Crystal; System; Functional; Remark; Result
In-Zn-O in the amorphous phase (In:Zn at. ratio 5:1); "O atom (bonded to 3 In and 1 Zn; 2.82 Å from the defect) at an O vacancy holding one H (charge +1; as H on metal; the missing O was bonded to 3 In; nearest metals In at 2.1 Å, In at 2.3 Å, In at 2.5 Å, In at 3.1 Å and In at 3.2 Å)"; HSE06 on r²SCAN geometries; "such values missed their lab check; a learned potential made the glass; the sign means little, as η is near 1"; ¹⁷O QCC (C_Q) -2.51 MHz
non-crystalline Al2O3 layer over a non-crystalline In3GaZn2O8 underlayer; "Zn atom (bonded to 2 O at 1.92 to 2.04 Å and 1 In at 2.60 Å; 1.5 Å from the defect's centre; 2.5 Å into the amorphous In3GaZn2O8 from the interface) at an O vacancy (charge 0; 2.8 Å into the amorphous In3GaZn2O8 from the interface) in a stack"; PBEsol ΔSCF on HSE06 geometries; "atoms' shifts narrowly missed their lab check; one small model of the interface; includes a wider rearrangement of the stack"; "defect-induced shift in the Zn 2p binding energy of the same atom 0.10 eV; initial-state Zn 2p binding energy shift relative to the same atom in the defect-free structure 0.79 eV; contribution of final-state screening to the zinc 2p XPS shift compared with the same atom without the defect -0.69 eV"